Calculated properties

compound; space group; system; method; remark; result
Fe3Ni5; R-3m; at 2.5 GPa; PBEsol; -; "electronic DOS in a window of about ±0.2 eV centered on the Fermi energy 0.890 states/eV per atom; spin polarisation in the vicinity of the Fermi level -44.79 %; largest atomic spin magnetic moment 2.453 μB"
HfCrAu6; P4/mmm; -; LDA; not the ground state; computed energy gap 0.00 eV